Computed values

compound, space group, case, measured, functional, remark, result
Cu2AgCo, "P3m1, #156", -, -, r2SCAN, -, cell length a 2.633 Å; lattice constant c 8.656 Å
ScInN2, C2/m, -, -, PET-OMat-S (machine-learned potential), -, lowest zone-center optical phonon frequency (negative if imaginary) 119.8 cm⁻¹
ordered Si0.5Sn0.5, "Pmm2, #25", "As on the Sn site (As(Sn)) (site 3 of 4), As doping level: 12.5%", -, PBE, -, cell length a 4.256 Å; unit-cell edge length b 4.287 Å; lattice constant c 11.97 Å; average nearest-neighbor distance at the 4-coordinate dopant site 2.611 Å; volumetric strain based on volume per atom -2.005 %
Zr5HfCN5, "Cm, #8", -, -, r2SCAN, -, atomic volume 12.1 Å³ per atom
ordered Sr0.25Ca0.75O, "C2/m, #12", -, -, PBEsol, without LO-TO splitting, top zone-centre optical mode 465 cm⁻¹
NiCu, Pm-3m, "(110) surface, 5.9 Å film", -, PET-OMat-S (machine-learned potential), -, specific surface energy 1.89 J m⁻²
Ni2LaGe2, "I4/mmm, #139", -, -, LDA, -, mean density of states in a window of roughly ±0.2 eV centred on E_F 0.781 states/eV per atom
Ga3B2As4Sb, R3m, -, -, PBE, -, G_VRH 45.89 GPa; Hill Young's modulus E_H 113.1 GPa; elastic constant C11 129.9 GPa; elastic constant C12 37.51 GPa; elastic constant C13 32.25 GPa; elastic constant C33 174.0 GPa
MoSSe, Pnma, "sheet, 1 layer", -, rVV10, -, energy of cleavage 0.44 J m⁻²
ordered Sr0.5Ca0.5CuO2, "P4/mmm, #123", "neutral O vacancy defect (Vac(O)), 32-atom supercell, referenced to the pure elements", -, PBEsol, -, energy of formation 2.43 eV
GeP, "C2/m, #12", "two-dimensional (2D) nanosheet, thickness 1 layer", -, PBE+D3, -, EA 4.17 eV
CoFeB2, "Amm2, #38", -, -, r²SCAN+rVV10, -, mean density of states in a window of roughly ±0.2 eV centred on E_F 0.547 states/eV per atom; Fermi-surface average of v_F 2.217 10⁵ m/s; spin polarisation near the Fermi level -31.19 %; largest local spin magnetic moment μ_spin 1.558 μ_B
orthorhombic Sr2Ge, Pnma, "(110) surface, 6.6 Å film", -, MACE-MPA-0+D3(BJ) (machine-learned potential), -, specific surface energy 0.64 J m⁻²
Zn6S4SeTe, P3m1, "neutral Zn vacancy (site 4 of 6), 36-atom cell", -, PBEsol, doubtful, total spin moment per cell 0.105 μ_B; largest local spin magnetic moment μ_spin 0.015 μ_B
Li4C2PN3, "Amm2, #38", -, -, PBEsol, -, formation energy -0.48 eV/atom
TaVTe4Se4, P2, -, -, PBE, -, atomic volume 26.0 Å³ per atom
Cd6S3Se2Te, Cm, -, -, PBEsol, -, cell length a 15.74 Å; unit-cell edge length b 4.268 Å; lattice constant c 10.14 Å
HfTiS2Se2, Pm, "sheet, 1 layer", -, PBE, -, E_vac − E_VBM 5.47 eV
TaNb4C2N3, "Pm, #6", -, -, PBE, -, calculated density 9.242 g/cm³; ⟨d_NN⟩ 2.237 Å; cell length a 5.184 Å; unit-cell edge length b 2.866 Å; lattice constant c 7.915 Å; lattice angle β of the conventional cell 109.1 degrees
MoSiC2, P3m1, "(11-20) surface, 4.6 Å film", -, r²SCAN+rVV10, -, mean density of states in a window of roughly ±0.2 eV centred on E_F 0.441 states/eV per atom
In2SbBi, -, "film with its surfaces parallel to the (11-20) planes, t_film ≈ 7 Å, surface ∥ parent {110}_cubic", -, LDA, -, calculated minimum direct band gap 0.203 eV
h-MgO(10-10) surface, -, 9.1-Å-thick slab, MgO (Fm-3m): ionisation energy 9.1 eV (UPS), PBEsol, -, E_vac − E_VBM 5.30 eV
Ti2ZrSSe5, P3m1, "neutral S-on-Se antisite (site 4 of 5), 36-atom cell", -, GFN1-xTB (tight binding), -, mean density of states in a window of roughly ±0.4 eV centred on E_F 0.782 states/eV per atom
ordered Sn0.25Si0.5Ge0.25O2, "P2, #3", -, -, rigid-ion Morse (force field), doubtful: it relaxed to a cell whose proportions differ from the given one's by over 8%, G_VRH 106.2 GPa; Hill Young's modulus E_H 268.5 GPa; maximum zone-centre phonon frequency ω_max of the modelled cell 970.4 cm⁻¹; Poisson's ratio from the Hill-averaged bulk and shear moduli 0.264; longitudinal sound speed in the polycrystalline material 7.897 km/s; transverse elastic wave velocity in the polycrystal 4.469 km/s